DFT results

| formula | case | functional | remark | result |
|---|---|---|---|---|
| N on O's site in amorphous In-Ga-Zn oxide (In:Ga:Zn = 3:2:1) | at an O site originally bonded to Ga at 1.87 Å, Zn at 2.04 Å, Zn at 2.09 Å, In at 2.10 Å, Fermi level at the conduction band minimum, against ½N2 and ½O2 | HSE06 | a learned potential made the glass; not checked against measurements, and a related check on crystals missed; one site in one model; includes a lasting rearrangement of the glass | defect formation energy E^f[X^q] for q = +1 6.17 eV |
| Cl on O's site in amorphous Ga-Zn oxide (Ga:Zn = 1:5) | at an O site originally bonded to Zn at 1.96 Å, Zn at 2.00 Å, Zn at 2.02 Å, Zn at 2.03 Å, Fermi level at the conduction band minimum, against ½Cl2 and ½O2 | DD-PBE0 | a learned potential made the glass; not checked against measurements; one site in one model; the ion has left its site, so it's more like an interstitial near a neutral vacancy | defect formation energy E^f[X^q] for q = -1 2.94 eV |
| F at an interstitial site in amorphous In-Ga-Zn oxide (In:Ga:Zn = 2:1:2 at. ratio) | at a site where it rests at charge -1 as a fluoride ion, with F bonded to Zn at 2.03 Å, In at 2.26 Å, Zn at 2.48 Å, Fermi level at the conduction band minimum, against ½F2 | HISS | a learned potential made the glass; not checked against measurements; one site in one model | defect formation energy E^f[X^q] for q = -1 -3.56 eV |
| CCHCH₂CH(O)CHC on W(110) | - | rev-vdW-DF2 | this method missed its lab check | formation energy referenced to gas-phase CH₄, H₂O and H₂ 3.48 eV |
| F at an interstitial site in amorphous In-Ga-Zn oxide (In:Ga:Zn = 1:3:2 at. ratio) | at a site where it rests at charge -1 as a fluoride ion, with F bonded to Ga at 1.87 Å, Zn at 2.27 Å, Fermi level at the conduction band minimum, against ½F2 | r²SCAN | a learned potential made the glass; not checked against measurements; one site in one model | defect formation energy E^f[X^q] for q = -1 -3.22 eV |
| SiFCH₃ adsorbate on a Ni/Si-terminated NiSi(010) slab (bulk axes b < a < c) | - | r2SCAN+rVV10//rev-vdW-DF2 | the same calculation in rev-vdW-DF2 missed its lab check | formation energy relative to CH₄(g), SiH₄(g), HF(g) and H₂(g) -2.16 eV |
| Ru vacancy on the (11-21) surface of hcp Ru | in a larger cell of 140 sites, ideal cut | RPBE | not checked against measurements; this ideal face wouldn't be stable in equilibrium | E_f (relative to bulk) 0.12 eV |
| substitutional fluorine impurity (F_O) in amorphous In-Ga-Zn-O of composition In:Ga:Zn = 2:3:1 | at an O site originally bonded to Ga at 1.87 Å, Ga at 2.04 Å, In at 2.26 Å, In at 2.41 Å, Fermi level at the conduction band minimum, against ½F2 and ½O2 | HSE06 | a learned potential made the glass; not checked against measurements; one site in one model; may include the glass's own relaxation | defect formation energy E^f[X^q] for q = +1 -0.64 eV; defect formation energy E^f[X^q] for q = -1 1.06 eV |